Computed values

r2SCAN+D3(BJ) gives Hf4Ni4Bi3Sb (Fmm2) an average Sb nearest-neighbor distance of 2.572 Å.

DFT (PBEsol) predicts that NiAu6Cu5 (Immm) has an average volume per atom of 14.1 Å^3/atom.

DFT-LDA gives RuNi2Al3 (101) (P4/mmm) (11.2 Å thick) (remark: doubtful: it includes the strain energy of another functional's geometry) a surface energy per unit area of 2.71 J/m2.

DFT (PBEsol) gives silicon-site phosphorus (P_{Si}) in La4SiAs2Se (P2/m) (1 of 4 replaced) (remark: doubtful: the average over energy may be far from the value at the Fermi level itself, and can even change the other way) an electronic DOS in a window of about ±0.4 eV centered on the Fermi energy of 0.286 states/eV per atom.